Simulation summary

tetragonal GeS2 (I-42d) was studied in r2SCAN, where its calculated density equals 3.13 g/cm³, its E_hull (compound itself excluded from the hull) equals 7 meV per atom and its cohesive energy (E_coh) equals 3.66 eV/atom. When GeS2 (phase not stated) is measured, the density is 2.9 g/cm³ and the cohesive energy is 3.63 eV per atom (heats of formation).